scalar-relativistic ωB97M-V run on neutral S atom interacting with a neutral Hf atom in vacuum, lowest-lying state found, measured from the free-atom dissociation limit (remark: not checked against measurements; lacks spin-orbit coupling, which matters here) finished: interaction potential at an internuclear distance of 1.5 Å = 9.866 eV, interaction potential at an internuclear distance of 1.6 Å = 3.703 eV, interaction potential at an internuclear distance of 1.8 Å = -3.125 eV, interaction potential at an internuclear distance of 2 Å = -5.670 eV
scalar-relativistic ωB97M-V run on neutral Y atom interacting with a neutral Au atom in vacuum, lowest-lying state found, measured from the free-atom dissociation limit (remark: not checked against measurements) finished: interaction potential at an internuclear distance of 0.8 Å = 673.1 eV, interaction potential at an internuclear distance of 0.9 Å = 407.7 eV, interaction potential at an internuclear distance of 1 Å = 250.9 eV, interaction potential at an internuclear distance of 1.1 Å = 157.2 eV, interaction potential at an internuclear distance of 1.2 Å = 99.88 eV, interaction potential at an internuclear distance of 1.3 Å = 63.99 eV
HSE06-D3(BJ)//r²SCAN+rVV10 with a ωB97M-V cluster correction run on otherwise H-covered Si(110), reaction Cl* + H* → HCl(g) (recombinative desorption) at two bonded surface atoms (Si-Cl and Si-H), 1.25 nm² cell (remark: r2SCAN+rVV10 missed its lab check on barriers) finished: activation energy barrier (Ea) = 2.85 eV, energy barrier of the reverse surface reaction, from adsorbed products = 0.04 eV, overall reaction barrier, maximum energy rise from any state to a subsequent state, including product desorption = 3.14 eV
harmonic transition-state theory on rev-vdW-DF2 run on the reaction CH3C(CH)CHC(CH)CH3* → CH3C(C)CHC(CH)CH3* + H* on Ru(10-15) (remark: this method missed its lab check on barriers) finished: 200 °C forward rate constant, log10(k/s⁻¹) = 11.8, 300 °C forward rate constant, log10(k/s⁻¹) = 12.1, 400 °C forward rate constant, log10(k/s⁻¹) = 12.3, log10 of the reverse rate coefficient in s⁻¹ per surface site at 300 °C, for unit coverages of the reacting species = 3.4
r²SCAN+rVV10 run on PCl3 on hydroxylated monoclinic HfO2(-111) with 2.3 terminal and 2.3 bridging OH per nm², undissociated, 0.76 molecules/nm² (remark: not checked against measurements; at best metastable, as a reacted form is lower in r2SCAN+rVV10) finished: electronic adsorption energy ΔE_ads, exothermic negative = -0.91 eV
LAK ΔSCF on r²SCAN geometries run on amorphous InGaZnO4 of low density (4.75 g/cm³), O atom (of a hydroxyl; neighbours In at 2.24 Å (which has 6 O), In at 2.25 Å (6 O), In at 2.26 Å (5 O); H at 0.976 Å; 0.98 Å from the defect) at interstitial H (charge -1; as a hydroxyl; nearest metals In at 2.7 Å, In at 2.8 Å, In at 2.8 Å, Ga at 2.8 Å and Ga at 2.9 Å) (remark: a learned potential made the glass; it may ionize in a larger cell; metals trap two of the electrons, and in HSE06 such forms are almost never as stable as charge +1; includes a lasting rearrangement of the glass; without the cell's charged background, about 0.2 eV higher per unit of positive charge) finished: O 1s binding energy relative to the average for oxygen in the defect-free film = 1.89 eV
r²SCAN with HSE06 band edges run on monoclinic ZrO2 (space group P21/c), Pt interstitial (remark: a lower state may be missing; spin-orbit coupling matters here, and is left out; less sure for a partly filled d or f shell; an unsure finite-size correction; the host's gap may be too narrow) finished: (2+/3+) CTL above the VBM = 0.79 eV, (2+/3+) CTL below the CBM = 4.42 eV
ωB97X-D3(BJ) run on gaseous MoCp(NO)⁻, quartet, anion of: (cyclopentadienyl)(nitrosyl)molybdenum finished: ZPE correction = 2.451 eV